DFT results

With LAK on r²SCAN geometries, we obtain for a Ga atom (bonded to 4 O; to 5 O without the defect; 3.09 Å from the defect) at an O vacancy holding one H (charge +1; as H on metal; the missing O was bonded to 1 Ga and 3 Zn; nearest metals Ga at 1.9 Å, Zn at 2.1 Å, Zn at 2.7 Å, Ga at 2.8 Å and Zn at 3.1 Å) in amorphous Ga-Zn oxide (Ga:Zn = 1:1) (remark: such values missed their lab check; a learned potential made the glass) a ⁷¹Ga C_Q of 25.0 MHz.